First-principles data

| Crystal | Space group | Method | Shear modulus [GPa] | Young's modulus [GPa] | measured |
|---|---|---|---|---|---|
| MoLuO4 | P2/c, monoclinic | r2SCAN meta-GGA | 74 | 195 | - |
| rhombohedral bismuth | - | r2SCAN meta-GGA | 13 | 34 | shear modulus 12 GPa (cast), Young's modulus 31.87 GPa (polycrystal, cast rod) |
| AlCo4Mn3 | I4/mmm, tetragonal | r2SCAN+rVV10 | 129 | 322 | - |
| brannerite-type zinc metavanadate | C2/m, monoclinic | r2SCAN meta-GGA | 37 | 93 | - |